With transition-state theory on optB88-vdW//r²SCAN+rVV10, we obtain for tetrakis(dimethylamido)hafnium adsorbed on a full inhibitor layer of 2,2,6,6-tetramethyl-3,5-heptanedione (enol) (bound by Hthd → C11H19O2* + ½ H2; 1.3 per nm²) on bare W(110) (1.48 nm² cell, gas at 10 Pa) (remark: not checked against measurements; with estimated vibrations) a log10(θ) at adsorption-desorption equilibrium for the intact molecule, 250 °C, reactions ignored of -5.7. With transition-state theory on optB88-vdW//r²SCAN+rVV10, we obtain for Mo(CO)6 adsorbed on a full inhibitor layer of ethanethiol (bound by EtSH → C2H5S* + ½ H2; 5.9 per nm²), less one molecule per cell, on bare Mo(110) (1.54 nm² cell, gas at 10 Pa) (remark: not checked against measurements; with estimated vibrations) a log10(θ) at adsorption-desorption equilibrium for the intact molecule, 250 °C, reactions ignored of -10.8. With transition-state theory on ωB97M-V//r²SCAN+rVV10, we obtain for (2,4-dimethylpentadienyl)(ethylcyclopentadienyl)ruthenium adsorbed on a full inhibitor layer of bis(dimethylamino)dimethylsilane (bound by SiMe2(NMe2)2 + H* → SiC4H12N* + C2H7N; 0.7 per nm²) on methylated amorphous SiO2 with 2.8 × 10¹⁴ Si-CH3/cm² and 1.4 × 10¹⁴ OH/cm² (SiOCH model) (1.45 nm² slab cell, gas phase at 10 Pa) (remark: not checked against measurements; one patch of a glass that a learned potential made; the slab may have a lower form; with estimated vibrations) a log10(θ) at adsorption-desorption equilibrium for the intact molecule, 250 °C, reactions ignored of -7.7. Calculations on tricarbonyl(cycloheptatriene)molybdenum adsorbed on a-TiO2 slab with 4.1 surface OH per nm² (1.46 nm² slab cell, gas phase at 10 Pa) with transition-state theory on optB88-vdW//r²SCAN+rVV10 (remark: not checked against measurements; one patch of a glass that a learned potential made) yield a log10(θ) at adsorption-desorption equilibrium for the intact molecule, 250 °C, reactions ignored of -3.9. With transition-state theory on HSE06-D3(BJ)//r²SCAN+rVV10, we obtain for HfCl4 adsorbed on a full inhibitor layer of iodoethane (bound by EtI → C2H5* + I*; 1.7 per nm²), less one molecule per cell, on a-HfO2 slab with 6.7 surface OH per nm² (1.19 nm² slab cell, gas phase at 10 Pa) (remark: not checked against measurements; one patch of a glass that a learned potential made; with estimated vibrations) a log10(θ) at adsorption-desorption equilibrium for the intact molecule, 250 °C, reactions ignored of 0.0. With transition-state theory on r²SCAN+rVV10, we obtain for bis(dimethylamino)dimethylsilane adsorbed on bare Cu(111) slab (0.88 nm² slab cell, gas phase at 10 Pa) a log10(θ) at adsorption-desorption equilibrium for the intact molecule, 250 °C, reactions ignored of -5.1. Calculations on bis(ethylcyclopentadienyl)ruthenium adsorbed on a full inhibitor layer of benzenethiol (bound by PhSH → C6H5* + S* + ½ H2; 1.9 per nm²) on bare Ru(0001) slab (1.57 nm² slab cell, gas phase at 10 Pa) with transition-state theory on rev-vdW-DF2//r²SCAN+rVV10 (remark: not checked against measurements; with estimated vibrations) yield a log10(θ) at adsorption-desorption equilibrium for the intact molecule, 250 °C, reactions ignored of -7.8. With transition-state theory on rev-vdW-DF2//r²SCAN+rVV10, we obtain for H2 adsorbed on amorphous Al2O3 with 7.2 OH per nm², carrying the product of O-H* + RuO4 → O-RuO3(OH)* (1.11 nm² cell, gas at 10 Pa) (remark: not checked against measurements; one patch of a glass that a learned potential made; the slab has a lower form) a log10(θ) at adsorption-desorption equilibrium for the intact molecule, 250 °C, reactions ignored of -7.7. With transition-state theory on r²SCAN+rVV10, we obtain for tricarbonyl(2,3-dimethylbutadiene)ruthenium adsorbed on a full inhibitor layer of butanal (bound by butanal → C4H8O*; 0.9 per nm²) on a-Si3N4 surface bearing 4.3 NH2 groups and 4.3 NH groups per nm² (1.16 nm² slab cell, gas phase at 10 Pa) (remark: not checked against measurements; one patch of a glass that a learned potential made; the slab has a lower form; with estimated vibrations) a log10(θ) at adsorption-desorption equilibrium for the intact molecule, 250 °C, reactions ignored of -7.8. With transition-state theory on ωB97M-V//r²SCAN+rVV10, we obtain for MoO2Cl2 adsorbed on hydroxylated m-ZrO2(-111) slab carrying 4.5 bridging OH per nm² (1.33 nm² slab cell, gas phase at 10 Pa) (remark: not checked against measurements; includes a rearrangement of the surface) a log10(θ) at adsorption-desorption equilibrium for the intact molecule, 250 °C, reactions ignored of 0.0. With transition-state theory on rev-vdW-DF2//r²SCAN+rVV10, we obtain for bis(ethylcyclopentadienyl)ruthenium adsorbed on a full inhibitor layer of ethanol (bound by EtOH → C2H5O* + ½ H2; 6.7 per nm²) on bare TiN(100) (1.78 nm² cell, gas at 10 Pa) (remark: not checked against measurements; with estimated vibrations) a log10(θ) at adsorption-desorption equilibrium for the intact molecule, 250 °C, reactions ignored of -9.9. With transition-state theory on rev-vdW-DF2//r²SCAN+rVV10, we obtain for (1,3-cyclohexadiene)(p-cymene)ruthenium adsorbed on OH-covered Cu2O(100) (5.6 bridging OH per nm²), a model for native Cu oxide (1.43 nm² slab cell, gas phase at 10 Pa) (remark: not checked against measurements; crowded by its periodic images) a log10(θ) at adsorption-desorption equilibrium for the intact molecule, 250 °C, reactions ignored of -5.4. With transition-state theory on rev-vdW-DF2//r²SCAN+rVV10, we obtain for tricarbonyl(trimethylenemethane)ruthenium adsorbed on a full inhibitor layer of (dimethylamino)trimethylsilane (bound by SiMe3(NMe2) → SiC5H14N* + ½ H2; 2.0 per nm²), less one molecule per cell, on bare Co(0001) slab (1.47 nm² slab cell, gas phase at 10 Pa) (remark: not checked against measurements; with estimated vibrations) a log10(θ) at adsorption-desorption equilibrium for the intact molecule, 250 °C, reactions ignored of 0.0.